- C substituting for O close to the interface between amorphous Al2O3 and bixbyite In2O3(001), located in bixbyite-type In2O3 at a distance of 6.2 Å from interface 1: TASK (remark: one site in one model; a metastable level in HSE06; a nearby site is lower; a lower state of another sort isn't counted; includes a wider rearrangement of the stack; an unsure charge correction; the same calculation in HSE06 missed its lab check) +4/+3 transition level above the VBM of bixbyite In2O3 1.92 eV